DFT results

1. initially bare W(110), then modified (added O: 4.7 per nm²), recoil ejection of W from the surface, kick along the outward normal to the W atom, which has 10 W-W and 2 W-O bonds to the surface and lies 1.15 Å below the highest atom, 0.85 nm² cell at 0 K, one trajectory after a recoil of 12.58 eV: r2SCAN molecular dynamics magnetic moment within the W's atomic spheres (at 152.23 fs) 4.22 μB, magnetic moment within the W's atomic spheres (at 206.23 fs) 4.45 μB, magnetic moment within the W's atomic spheres (at 272.23 fs) 4.51 μB